At the LAK on r2SCAN geometries level, an O atom (bonded to 2 In and 2 Zn; 3.82 Å from the defect) at an O vacancy holding two H (charge +2; as one H on metal and a hydroxyl; the missing O was bonded to 1 In, 1 Ga and 1 Zn; nearest metals Ga at 1.8 Å, In at 2.1 Å, Zn at 2.6 Å, Ga at 3.1 Å and Zn at 3.8 Å) in low-density non-crystalline InGaZnO₄ (mass density 4.75 g/cm³) (remark: such values missed their lab check; a learned potential made the glass) shows a ¹⁷O quadrupolar coupling constant C_Q of -3.55 MHz.